Simulation summary

r2SCAN+rVV10 predicts that polar orthorhombic (Pca21) ZrO2 with Y on 12.5% of the cation sites and compensating vacancies on 3.12% of the O sites ((001) film at 0% biaxial strain, one quasi-random Zr28Y4O62 cell) (remark: a more distorted form of the stress-free polar phase is lower) has a volumetric mass density of 5.831 g/cc and an effective phonon frequency of the polar modes of 287 cm^-1. DFT-PBEsol predicts that random substitution of ruthenium by fluorine in ruthenium metal in P63/mmc, hexagonal (concentration of 3.1 per 100 host sites) (remark: many defects may have changed form on relaxing) has a crystallographic density Dx of 12.4 g/cc and a volumetric strain with respect to the ideal crystal with an equal number of sites (error bar of at least 0.5 percentage points) of -0.1 %. DFT-PBEsol predicts that randomly distributed Zr_Al substitutional defects in RuAl in Pm-3m (c = 6.1/100 per lattice site, or 12% relative to Al sites only) has a crystallographic density Dx of 8.25 g/cc and a volumetric strain with respect to the ideal crystal with an equal number of sites (error bar of at least 0.5 percentage points) of 3.7 %. rev-vdW-DF2 predicts that solid Er(bipy)(C6H9O2)3 (C6H9O2 has SMILES CCC(=O)C=C(C)[O-]) (molecular crystal, space group P21/c, 4 formula units per primitive cell) has a mass per unit volume of 1.629 g/cc and a unique-axis cell parameter of 22.894 Å.